{"formula": "Ca3Ir(CN)3", "sg": "P63/m", "xc": "r2SCAN", "cohesive energy with SOC [eV per atom]": 5.74}